Q: What does r²SCAN+rVV10 give for PtGeS3 in C2/m, no. 12?
A: The elastic constant (C44) is 17.0 GPa, the elastic constant (C55) is 7.4 GPa, the elastic constant (C66) is 5.3 GPa, the elastic constant (C15) is -1.4 GPa, the elastic constant (C25) is 0.9 GPa and the elastic constant (C35) is 4.1 GPa.

Q: What does r²SCAN give for AgPdTe2 in Pmma, no. 51?
A: The elastic constant (C44) is 19.0 GPa, the elastic constant (C55) is 9.8 GPa and the elastic constant (C66) is 15.5 GPa.

Task: estimate the r²SCAN result for YPdPt2Ge2 in P-3m1, no. 164.
Answer: elastic constant (C11) 255 GPa, elastic constant (C12) 147 GPa, elastic constant (C13) 100 GPa, elastic constant (C33) 149 GPa, elastic constant (C44) 49.8 GPa and elastic constant (C14) 29.3 GPa

Q: What does r²SCAN give for Zr4Zn2In5 in P2/m, no. 10?
A: The elastic constant (C46) is 6.0 GPa.

Task: estimate the r²SCAN+rVV10 result for C4H2Ag2O4 in P21/c, no. 14.
Answer: elastic constant (C11) 67.1 GPa, elastic constant (C12) 28.7 GPa, elastic constant (C13) 31.2 GPa, elastic constant (C22) 47.9 GPa, elastic constant (C23) 27.7 GPa and elastic constant (C33) 58.3 GPa

Q: What does r²SCAN+U give for K2Ni(NO3)4 in Cc, no. 9?
A: The elastic constant (C44) is 9.4 GPa, the elastic constant (C55) is 7.6 GPa, the elastic constant (C66) is 8.3 GPa, the elastic constant (C15) is -4.8 GPa, the elastic constant (C25) is 0.8 GPa and the elastic constant (C35) is -4.9 GPa.

Q: What does r²SCAN give for KV3O8 in P21/m, no. 11?
A: The elastic constant (C46) is 6.2 GPa.

Q: What does r²SCAN+U give for MnS3O9 in Cc?
A: The elastic constant (C44) is 13.6 GPa, the elastic constant (C55) is 12.0 GPa, the elastic constant (C66) is 8.8 GPa, the elastic constant (C15) is 2.0 GPa, the elastic constant (C25) is 4.1 GPa and the elastic constant (C35) is 4.6 GPa.

Task: estimate the r²SCAN+rVV10 result for Ba2ScGeS5 in Cmc21.
Answer: elastic constant (C11) 122 GPa, elastic constant (C12) 31.0 GPa, elastic constant (C13) 33.2 GPa, elastic constant (C22) 64.0 GPa, elastic constant (C23) 32.2 GPa and elastic constant (C33) 61.1 GPa

Task: estimate the r²SCAN result for CsOH·2H2O in Pca21, no. 29.
Answer: elastic constant (C11) 36.5 GPa, elastic constant (C12) 18.3 GPa, elastic constant (C13) 18.7 GPa, elastic constant (C22) 30.6 GPa, elastic constant (C23) 13.9 GPa and elastic constant (C33) 30.9 GPa

Q: What does r²SCAN give for Pd2Cu5Au in I4/mmm, no. 139?
A: The elastic constant (C11) is 252 GPa, the elastic constant (C12) is 105 GPa, the elastic constant (C13) is 152 GPa, the elastic constant (C33) is 187 GPa, the elastic constant (C44) is 83.3 GPa and the elastic constant (C66) is 45.3 GPa.

Task: estimate the r²SCAN+U result for Fe5Nb(PO4)6 in P1.
Answer: elastic constant (C11) 202 GPa, elastic constant (C12) 99.5 GPa, elastic constant (C13) 104 GPa, elastic constant (C22) 206 GPa, elastic constant (C23) 106 GPa and elastic constant (C33) 215 GPa

Task: estimate the r²SCAN result for La8RhIr4 in R-3m.
Answer: elastic constant (C11) 82.1 GPa, elastic constant (C12) 37.3 GPa, elastic constant (C13) 31.5 GPa, elastic constant (C33) 43.8 GPa, elastic constant (C44) 17.3 GPa and elastic constant (C14) -0.9 GPa

Task: estimate the r²SCAN result for LaY2S3 in Immm, no. 71.
Answer: elastic constant (C44) 22.1 GPa, elastic constant (C55) 98.2 GPa and elastic constant (C66) 26.5 GPa

Task: estimate the r²SCAN result for Y2ON in R-3m, no. 166.
Answer: elastic constant (C11) 315 GPa, elastic constant (C12) 86.1 GPa, elastic constant (C13) 97.5 GPa, elastic constant (C33) 283 GPa, elastic constant (C44) 118 GPa and elastic constant (C14) 13.1 GPa

Q: What does r²SCAN+rVV10 give for C6H14N8O2 in C2/c, no. 15?
A: The elastic constant (C46) is -5.0 GPa.